{"formula": "HfO2", "sg": "Pca21", "case": "Ta on Hf's site, charge 0, spin 1/2, about C1 symmetry, nucleus: Hf with 7 O at 2.04 to 2.25 Å, 3.52 Å from the atom with the most spin", "xc": "HSE06 hybrid DFT", "remark": "hardly checked against measurements for such a metal; the electron may be partly the host's own; the isotropic part lacks core polarization", "hafnium-177 hyperfine interaction tensor eigenvalue closest to zero [MHz]": 10.4, "intermediate-magnitude principal value of the ¹⁷⁷Hf hyperfine tensor [MHz]": 11.1, "largest-magnitude principal value of the ¹⁷⁷Hf hyperfine tensor [MHz]": 11.6}
{"formula": "α-cristobalite SiO2(101) with 4.9 single silanols per nm²", "case": "reaction O-H* + Sn(iPr)(NMe2)3 → O-Sn(iPr)(NMe2)2* + HNMe2 (first ligand exchange), 1.63 nm² cell", "xc": "rev-vdW-DF2//r2SCAN+rVV10", "remark": "not checked against measurements; other bonds change too", "energy of the separated products relative to the separated reactants [eV]": -1.48, "ΔE_rxn from separated reactants to products still adsorbed on the surface [eV]": -2.05, "volatile by-product desorption energy [eV]": 0.57}